First-principles data

crystal; case; theory; remark; common logarithm of the rate coefficient in s⁻¹ for reaction from the adsorbed state at T = 300 °C; common logarithm of the rate coefficient in s⁻¹ for reaction from the adsorbed state at T = 400 °C
α-cristobalite SiO2(101) at a hydroxyl coverage of 4.9 nm⁻² (one OH per silanol Si); "reaction Ge-O-H* + ZnEt2 → Ge-O-ZnEt* + C2H6 (next cycle's ligand exchange; following O-H* + GeCl4 → O-GeCl3* + HCl and then O-GeCl3* + H2O → O-GeCl2(OH)* + HCl and then O-GeCl2(OH)* + H2O → O-GeCl(OH)2* + HCl and then O-GeCl(OH)2* + H2O → O-Ge(OH)3* + HCl; the grafted Ge is bonded to one O of the surface), cell area 1.63 nm²"; transition-state theory on rev-vdW-DF2//r2SCAN+rVV10; r2SCAN+rVV10 missed its lab check on barriers; 5.9; 6.9